First-principles data

With r²SCAN+rVV10, we obtain for a neutral Cd atom on Ga's site in clean GaAs(001)-c(4×4)β (1.28 nm² cell) a mean Cd–host bond distance with Cd in the 3rd atomic layer of 2.61 Å, a d̄_Cd-host, fifth atomic layer of 2.58 Å, a mean length of the Cd atom's bonds to the host (in the seventh atomic layer) of 2.58 Å and an average Cd–host bond length, ninth atomic layer of 2.57 Å.